Simulation summary

Task: estimate the HSE06 result for a Mn substitutional on Ga complexed with a Ca substitutional on Ga in GaN (charge +1, spin 1, about Cs symmetry, nucleus: Ga with 4 N at 1.92 to 2.02 Å, 3.17 Å from the atom with the most spin, mean of 2 alike) (remark: the isotropic part lacks core polarization).
Answer: ⁶⁹Ga A-tensor eigenvalue of least magnitude 24.4 MHz, gallium-69 hyperfine parameter along the principal axis of second-strongest coupling 24.8 MHz and ⁶⁹Ga A-tensor eigenvalue of largest magnitude 30.4 MHz

Q: What does HSE06 give for a vacant As site complexed with Ga on the As site in GaAs (charge +2, spin 1/2, about Cs symmetry, nucleus: Ga with 1 Ga at 2.45 Å and 3 As at 2.47 to 2.50 Å, 2.45 Å from the atom with the most spin) (remark: probably depends on the cell's size; the isotropic part lacks core polarization)?
A: The ⁶⁹Ga A-tensor eigenvalue of least magnitude is -42.8 MHz, the gallium-69 hyperfine parameter along the principal axis of second-strongest coupling is -44.5 MHz and the ⁶⁹Ga A-tensor eigenvalue of largest magnitude is -45.1 MHz.

Task: estimate the HSE06 result for Ca on Ga's site next to interstitial H in beta-Ga2O3 [C2/m] (charge +1, spin 1/2, on the Ga site with 6 O at a mean 2.00 Å, about C1 symmetry, nucleus: Ga with 6 O at 1.94 to 2.07 Å, 4.39 Å from the atom with the most spin) (remark: the isotropic part lacks core polarization).
Answer: ⁶⁹Ga A-tensor eigenvalue of least magnitude -8.22 MHz, gallium-69 hyperfine parameter along the principal axis of second-strongest coupling -10.5 MHz and ⁶⁹Ga A-tensor eigenvalue of largest magnitude -10.7 MHz